First-principles data

Q: What does a collision-limit estimate on CCSD(T)//PBE0-D3(BJ) give for the gas-phase reaction GaMe2(iPr) → GaMe2 + iPr (remark: not checked against measurements)?
A: The log10 of an upper bound on the high-pressure rate constant in s⁻¹ at 200 °C is -12.4, the log10 of an upper bound on the high-pressure rate constant in s⁻¹ at 300 °C is -7.0 and the log10 of an upper bound on the high-pressure rate constant in s⁻¹ at 400 °C is -3.1.

Task: estimate the transition-state theory on optB88-vdW//r2SCAN+rVV10 result for MoO2Cl2 adsorbed on a full inhibitor layer of trichloro(propyl)silane (bound by Si(nPr)Cl3 → SiC3H7* + 3 Cl*; 2.0 per nm²) on bare (110) face of molybdenum (supercell area of 1.54 nm²) (remark: not checked against measurements; it binds more strongly between the inhibitors; rates may be too high at low temperature; with estimated vibrations).
Answer: Arrhenius activation energy Ea,des for desorption of the intact molecule, T = 400 °C 0.56 eV, 250 °C rate constant for desorption as the intact molecule, as log10(k/s⁻¹) 11.0, 400 °C rate constant for desorption as the intact molecule, as log10(k/s⁻¹) 12.2 and 550 °C rate constant for desorption as the intact molecule, as log10(k/s⁻¹) 13.0

Q: What does DFT-LDA give for wurtzite AlN with Mg on 8.33% of the cation sites and Hf on 8.33% of the cation sites ((0001) film at +2% biaxial strain, one quasi-random Al40Mg4Hf4N48 cell) (remark: the same calculation in r2SCAN+rVV10 missed its lab check)?
A: The kt2 (electromechanical coupling) is 22.5 %.

Q: What does r2SCAN ΔSCF on r2SCAN+rVV10 geometries give for an N atom (in AlCl2H5HfN3; bonded to 2 H and Hf) of the adsorbed product of the step Hf-N-H* + AlCl3 → Hf-N-AlCl2* + HCl (earlier: HfCl4 binds at N-H and loses Cl as HCl, then NH3 replaces the grafted group's Cl with NH2, releasing HCl (three times)) on (0001) face of beta-Si3N4 bearing 6.0 NH2 and 6.0 NH species per square nanometre (θ = 0.67 nm⁻²) (remark: its lab check passed, but had no case like this; the product may have lower forms)?
A: The binding energy Eb of the nitrogen 1s level with respect to the vacuum level of the surface without adsorbates (calibrated to one measured line) is 400.75 eV, the ΔEB(N 1s) relative to the substrate line is 0.33 eV, the N 1s BE shift from the substrate line (initial-state part only) is -0.42 eV and the final-state (screening) contribution to the N 1s binding energy shift from the substrate line is 0.75 eV.

Task: estimate the r²SCAN result for Mn migration by the vacancy mechanism in HfN in Fm-3m (on N's site, paired with a vacancy of N).
Answer: q_Bader(Mn) at the transition state -1.39 e, m_Mn at the TS 0.0 μB, relaxation volume ΔV_rel at the transition state 17.5 Å3, closest Mn-N contact in the saddle-point configuration 1.87 Å and closest Mn-Hf contact in the saddle-point configuration 2.31 Å

Task: estimate the ωB97M-V//ωB97X-D3(BJ) result for the gas-phase dissociation ZrH4⁺ (rearranged) → ZrH3⁺ + H (remark: not checked against measurements).
Answer: dissociation energy at 0 K 2.24 eV

Q: What does GGA-PBEsol give for polar orthorhombic Hf0.5Zr0.5O2 whose cation sites are 6.25% Y and 3.12% Ti, with 1.56% of the O sites vacant to compensate (σ = 0, Zr15Hf14Y2TiO63 SQS (one configuration), homogeneous P reversal through P4_2/nmc) (remark: the same calculation in r2SCAN+rVV10 missed its lab check; real films switch at far lower fields)?
A: The intrinsic coercive field for forward switching, from the steepest slope of the energy path is 9.5 MV/cm and the homogeneous-switching coercive field from the path's steepest slope, backward is 10.0 MV/cm.

Q: What does HSE06 on r2SCAN geometries give for an O atom (bonded to 2 In, 1 Ga and 1 Zn; 2.90 Å from the defect) at an O vacancy (charge 0; the missing O was bonded to 1 In, 1 Ga and 2 Zn; nearest metals Ga at 1.5 Å, In at 1.9 Å, Zn at 2.4 Å, Zn at 2.5 Å and Zn at 3.6 Å) in amorphous InGaZnO4 with a low mass density of 5.24 g cm⁻³ (remark: such values missed their lab check; a learned potential made the glass)?
A: The ¹⁷O quadrupole coupling constant (C_Q) is -2.22 MHz.

Q: What does transition-state theory on rev-vdW-DF2//r2SCAN+rVV10 give for the reaction Mo(CO)6 → Mo(CO)5* + CO* at a full inhibitor layer of ethanethiol (bound by EtSH → C2H5S* + ½ H2; 6.1 per nm²), less one molecule per cell, on bare (110) face of tungsten (1.48 nm² surface unit cell, gas-phase pressure of 10 Pa) (remark: not checked against measurements; from a constrained structure, not a true saddle; other bonds change too; the inhibitors move aside, over an unknown barrier; the top may be a constrained point on the way into the layer; with estimated vibrations)?
A: The decadic logarithm of the reverse reaction rate constant, k in s⁻¹, at 250 °C is -3.3.

Q: What does LAK on r2SCAN geometries give for an H atom (neighbours Zn at 1.73 Å (which has 3 O), Zn at 1.96 Å (4 O); nearest O at 2.28 and 2.52 Å) at interstitial H (charge 0; as H on metal; nearest metals Zn at 1.7 Å, Zn at 2.0 Å, Ga at 2.6 Å, Ga at 3.3 Å and In at 3.3 Å) in amorphous In-Ga-Zn-O (In:Ga:Zn = 1:1:2) (remark: a learned potential made the glass; the structure isn't a minimum in HSE06; this form is never the stable one in HSE06)?
A: The site-projected s spin magnetisation (PAW sphere) is 0.194 electrons.

Task: estimate the r2SCAN+rVV10 result for CHF3 adsorbed on the fluorinated wurtzite ZnO(10-10) surface with a surface F density of 11.9 nm⁻² (intact molecule, surface coverage 0.75 nm^-2) (remark: the surface is metastable, as it has a lower form).
Answer: q_ads (Bader, net) -0.01 e and shift in the local vacuum level above the surface upon adsorption -0.31 eV

Q: What does r2SCAN+rVV10 with PBEsol's Born charges and ε∞ give for a (001) rs-MgO/rs-BeO SL (3 and 1 cation planes in turn, stress-free, space group P21, pseudocubic axes a ≤ b, single domain at 0 K and fixed strain) (remark: not checked against measurements; functionals disagree over twofold along one direction; functionals give different space groups; r2SCAN+rVV10 misses the rise in permittivity seen in real (Be,Mg)O films)?
A: The mean static dielectric constant ε0 is 10.1, the out-of-plane static dielectric constant is 12.0, the static k-value in the a direction is 9.03, the b-axis static dielectric constant is 9.35 and the εc(0) is 12.0.

Q: What does r2SCAN + spin-orbit coupling give for La3B2N4 in Immm (r2SCAN-relaxed structure, a < b < c)?
A: The specific Sharvin conductance, (111) plane is 0.190 ×10¹⁵ S/m².

Task: estimate the transition-state theory on r2SCAN+rVV10 result for the reaction B2H6 → B2H5* + H* (opening one of the surface's Si-Si bonds) on H-terminated Si(110) (one H per top-layer Si atom) (1.25 nm² surface unit cell, gas-phase pressure of 10 Pa) (remark: this method missed its lab check on sticking probabilities; with estimated vibrations).
Answer: base-10 logarithm of the per-site net rate in s⁻¹ at 150 °C, assuming no competing reactions -29.4, base-10 logarithm of the per-site net rate in s⁻¹ at 250 °C, assuming no competing reactions -23.4, base-10 logarithm of the per-site net rate in s⁻¹ at 350 °C, assuming no competing reactions -19.4 and base-10 logarithm of the per-site net rate in s⁻¹ at 450 °C, assuming no competing reactions -16.4

Q: What does transition-state theory on HSE06-D3(BJ)//r2SCAN+rVV10 give for the reaction [C6H5O3P]H* + MoCl5 → [C6H5O3P]MoCl4* + HCl at a full inhibitor layer of phenylphosphonic acid (bound by PhPO3H2 + OH* → PC6H6O3* + H2O; 3.4 per nm²) on amorphous SiO2 with 4.1 OH per nm² (1.45 nm² cell, gas at 10 Pa) (remark: not checked against measurements; from a constrained structure, not a true saddle; one patch of a glass that a learned potential made; the products lie above the transition state; the slab has a lower form; with estimated vibrations)?
A: The Arrhenius activation energy Ea with the adsorbed state as initial state, T = 400 °C is 0.76 eV, the log10[k(400 °C)/s⁻¹] for the adsorbed precursor state reacting is 6.5 and the log10 of the reactive sticking probability at 400 °C is -7.5.

Task: estimate the HSE06 (partly with r2SCAN force constants) + T-matrix and Boltzmann transport result for a Co dopant on a C site (Co_C) in 4H-carborundum (4H, [Co_C(k)] = 1×10²⁰ cm⁻³, q = -1, Co atom relaxed off-site, akin to an interstitial–vacancy complex, electron–phonon scattering not included) (remark: the same calculation in r2SCAN missed its lab check on dopants that give free carriers; the defect's scattering is probably a little low; from a small supercell, whose images affect the defect strongly).
Answer: in-plane (⊥ c) lattice thermal conductivity at 300 K 156 W m⁻¹ K⁻¹ and κph(300 K) along c 149 W m⁻¹ K⁻¹